Calculated properties

Crystal & System & Functional & Remark & C_Q(¹¹⁵In) [MHz] \\
\hline
amorphous In-Ga-Zn oxide (In:Ga:Zn = 4:1:1) & In atom (bonded to 5 O; to 6 O without the defect; 2.31 Å from the defect) at an O vacancy (charge 0; the missing O was bonded to 3 In and 1 Zn; nearest metals Zn at 1.9 Å, In at 2.0 Å, In at 2.1 Å, In at 2.3 Å and In at 3.7 Å) & HSE06 on r2SCAN geometries & such values missed their lab check, which had only other elements; a learned potential made the glass; it may ionize in a larger cell & -200 \\
amorphous phase of InGaZnO$_{4}$ (270 K/ps quench) & In atom (bonded to 5 O; 3.07 Å from the defect) at an O vacancy holding two H (charge +2; as one H on metal and a hydroxyl; the missing O was bonded to 1 In, 1 Ga and 2 Zn; nearest metals Ga at 1.8 Å, Zn at 2.1 Å, In at 2.3 Å, Zn at 2.5 Å and Zn at 3.3 Å) & LAK on r2SCAN geometries & such values missed their lab check, which had only other elements; a learned potential made the glass & -134 \\